Simulation summary

[PBE0-D3(BJ)] gaseous Si(OMe)3(OAc): minimum Si-O distance from the central atom to a ligand = 1.618 Å, maximum centre–ligand Si–O bond distance = 2.914 Å, intrinsic atomic orbital partial charge on the central silicon = 1.83 e, Bader charge of the central Si atom = 3.27 e